Computed values

We ran r²SCAN on an O atom (neighbours Ga at 1.94 Å (which has 5 O), In at 2.16 Å (6 O), In at 2.20 Å (4 O), In at 2.21 Å (5 O); 3.19 Å from the defect) at an O vacancy holding one H (charge 0; as H on metal; the missing O was bonded to 1 In, 1 Ga and 1 Zn; nearest metals Ga at 1.9 Å, Zn at 2.3 Å, In at 2.3 Å, Zn at 2.7 Å and In at 3.2 Å) in low-density amorphous InGaZnO4 (5.24 g/cm³) (remark: a learned potential made the glass; it may ionize in a larger cell; this form is never the stable one in HSE06) and found that its s-orbital spin population in the atom's PAW sphere is 0.009 electrons and its atomic p spin population (PAW sphere) is 0.047 electrons.